Calculated properties

[MACE-MPA-0 (machine-learned potential)] GeHfSiO6 [P2] (remark: doubtful: the cell and its end members may not have kept one structure): ΔH_mix relative to GeSi2O6 (C222) and GeHf2O6 (C222) = -0.244 meV atom⁻¹